Simulation summary

K6NpO6 (R-3) / r2SCAN shifted to the HSE06 gap / direct absorption onset at α = 1 μm⁻¹ 5.26 eV / theoretical offset of the absorption onset above the band gap 1.10 eV / direct absorption onset at α = 10 μm⁻¹ 5.32 eV / optical absorption coefficient for vertical transitions at a wavelength of 589 nm 0.00 per μm / η_max of an ideal 0.5 μm thick solar cell (direct transitions only) 0.0 %
CdCl5Cs3 (I4/mcm) / r2SCAN+rVV10 shifted to the HSE06 gap / direct absorption onset at α = 1 μm⁻¹ 5.16 eV / theoretical offset of the absorption onset above the band gap 0.18 eV / direct absorption onset at α = 10 μm⁻¹ 6.43 eV / optical absorption coefficient for vertical transitions at a wavelength of 589 nm 0.00 per μm / η_max of an ideal 0.5 μm thick solar cell (direct transitions only) 0.0 %